[DFT-PBEsol] IrRh₂Ni₂Al₅ (110) (P4/mmm, #123), 8.3-Å-thick slab: E_surf = 1.92 J/m2
[DFT-HSE06] CeAgSi₂ (001) (Cmcm, #63), 6.2-Å-thick slab: net magnetic moment μ = 0.31 Bohr magnetons per atom
[DFT-r2SCAN] Hf2MoPtSi2 (Pmn21), V substituting for Hf (9-fold site), 1 in 8 (remark: doubtful: the cells may differ in a second way, such as a distortion that only some of them made, so their differences needn't come from the stated change): length of lattice vector a = 3.727 Å, b = 6.693 Å, lattice constant c = 7.750 Å, average bond length at the dopant site (9 nearest neighbors) = 2.778 Å
[MVS] ZrNi2Ga, (110) film, about 8 Å thick, with Al for the outermost Ga: workfunction = 3.87 eV
[r²SCAN+D3(BJ)-ATM] ZrPdSi (Pnma), Hf substituting for Zr, 1 in 8: substitutional energy = 0.20 eV
[SevenNet-0 (machine-learned potential)] CaAg2Ga2 (P4/nmm), (100) surface, 6.4 Å film: E_surf = 0.65 J/m2
[RS-DDH] BaI₂O₆ (C2/c, #15), Cl_{O} (site 3 of 3), 1 out of 24 (remark: doubtful): calculated width of the largest electronic gap close to EF = 2.759 eV
[TM] RuCo₄Rh₄ (Cm, #8) (remark: doubtful: it includes the strain energy of another functional's geometry): ΔH_mix relative to RuRh₈ (I4/mmm) and RuCo₈ (I4/mmm) = 66.23 meV/atom